DFT results

formula	system	theory	electronic density of states near the Fermi level (within about 0.2 eV) [states/eV per atom]	strain energy [meV per atom]	half-trace of the in-plane stress tensor (compression negative) [GPa]
B27 TiSi	+1.6% biaxial strain in the (010) plane, other dimensions held	PBEsol	0.331	7.679	5.345